Simulation summary

When NbTi3Si3Ge [Pm] is calculated with PW91, the density of states N(E) averaged over approximately EF ± 0.2 eV is 0.584 states/eV per atom.
When Mo3Fe3Al2C2 [P-4m2] (at 4 GPa) is calculated with MACE-MPA-0 (machine-learned potential), the volume is 12.1 Å³/atom.
We ran optB88-vdW on ordered MgS0.6Se0.4 [R3m] and found that its harmonic mean of the directional hole effective masses is 0.784 mₑ.
When Ge9Si [R3m] is calculated with PET-MAD-S 1.6 (machine-learned potential) (remark: without LO-TO splitting), the top zone-centre optical mode is 387 cm⁻¹.
When an isolated sheet of HfPtS2Te2 is calculated with PBEsol (remark: doubtful), the minimum distance from Te to its nearest neighbors is 2.641 Å.
We ran PBEsol on Li2VCoS4 [C2/m] and found that its mass density is 3.621 g cm⁻³, its mean nearest-neighbor separation is 2.343 Å, its cell length a is 13.05 Å, its lattice parameter b is 3.358 Å, its c-axis length is 5.909 Å and its angle β between the conventional lattice vectors a and c is 116.8 °.
When Na2SnMoO6 [R-3] is calculated with PBEsol (remark: doubtful), the c-axis length is 13.51 Å and the average Sn-site bond length (6 nearest neighbors) is 2.052 Å.
When CaHfO2 [R3m] is calculated with PBEsol, the mass density is 6.134 g cm⁻³, the mean nearest-neighbor separation is 2.089 Å, the cell length a is 3.528 Å, the c-axis length is 18.87 Å and the average Ca-site bond length (3 nearest neighbors) is 2.310 Å.
We ran PBE on MnFe2Si [R-3m] (remark: doubtful) and found that its cell length a is 3.950 Å, its c-axis length is 9.697 Å, its mass density is 7.404 g cm⁻³, its mean nearest-neighbor separation is 2.402 Å, its minimum distance from Mn to its nearest neighbors is 2.399 Å and its maximum distance from Mn to its first-shell neighbors is 2.428 Å.
When KLaTi2O6 [P4/mmm] (+2.4% shear strain between [100] and [001]) is calculated with PBEsol, the mean nearest-neighbor separation is 2.085 Å, the minimum distance from La to its nearest neighbors is 2.624 Å and the maximum distance from La to its first-shell neighbors is 2.748 Å.
We ran PBE+D3(BJ) on ordered GeS1.5Te0.25Se0.25 [Pm] (on the lattice of Sn4S6TeSe) and found that its mean nearest-neighbor separation is 2.522 Å and its average Ge-site bond length (6 nearest neighbors) is 2.575 Å.
When MgAlPO5 [P2_1/c] (+1.12% shear strain between [010] and [001]) is calculated with rev-vdW-DF2, the theoretical smallest direct gap is 5.027 eV.